Computed values

We ran r2SCAN+rVV10 on one Mo atom adsorbed on two Zn monolayers grown pseudomorphically on Cu(100) (remark: a lower site may have been missed; functionals disagree on its spin; the added element's arrangement is assumed) and found that its shortest distance to an Zn atom at the transition state of the lowest-barrier hop is 2.50 Å, its elevation above the unadsorbed surface's outermost atom at the activated state of the easiest hop is 1.41 Å, its Bader charge at the saddle point for the most favorable hop is 0.35 e and its Hirshfeld spin moment (absolute value) of the diffusing adatom at the top of the lowest hopping barrier is 3.60 Bohr magnetons.